First-principles data

With r2SCAN + spin-orbit coupling, we obtain for electron carriers in Al2 As4 Ca1 Sr2 (C2/m) (remark: The undoped crystal's own electrons and holes change the coefficient by 10 μV/K or more up to 10¹⁸ per cm³ at 600 K and up to 10¹⁹ at 900 K, and the second set's often at heavier doping and lower temperature too. Those values hang on the gap, and on giving electrons and holes the same relaxation time. r2SCAN usually makes a gap too narrow. HSE06 gives these bands a gap of 0.78 eV) a thermoelectric power at 900 K and a carrier density of 1e+18 cm⁻³ of -198 μV/K, a thermoelectric power at 900 K and a carrier density of 1e+19 cm⁻³ of -333 μV/K, a thermoelectric power at 900 K and a carrier density of 1e+20 cm⁻³ of -193 μV/K and a thermoelectric power at 900 K and a carrier density of 1e+21 cm⁻³ of -75 μV/K.
Calculations on hole-type charge carriers in Al1 As1 S1 Zn1 (R3m) with r2SCAN + spin-orbit coupling yield a thermoelectric power at 900 K and a carrier density of 1e+18 cm⁻³ of 643 μV/K, a thermoelectric power at 900 K and a carrier density of 1e+19 cm⁻³ of 446 μV/K, a thermoelectric power at 900 K and a carrier density of 1e+20 cm⁻³ of 261 μV/K and a thermoelectric power at 900 K and a carrier density of 1e+21 cm⁻³ of 111 μV/K.
Calculations on hole-type charge carriers in calcium hydrogen difluoride (Fddd) with r2SCAN + spin-orbit coupling (remark: The holes are so heavy that they may hop rather than move in bands, which the calculation assumes) yield a thermoelectric power at 900 K and a carrier density of 1e+18 cm⁻³ of 899 μV/K, a thermoelectric power at 900 K and a carrier density of 1e+19 cm⁻³ of 701 μV/K, a thermoelectric power at 900 K and a carrier density of 1e+20 cm⁻³ of 502 μV/K and a thermoelectric power at 900 K and a carrier density of 1e+21 cm⁻³ of 306 μV/K.
With HSE06 + spin-orbit coupling, we obtain for electron carriers in lithium yttrium borohydride (P-42m) a thermoelectric power at 900 K and a carrier density of 1e+18 cm⁻³ of -777 μV/K, a thermoelectric power at 900 K and a carrier density of 1e+19 cm⁻³ of -579 μV/K, a thermoelectric power at 900 K and a carrier density of 1e+20 cm⁻³ of -381 μV/K and a thermoelectric power at 900 K and a carrier density of 1e+21 cm⁻³ of -186 μV/K.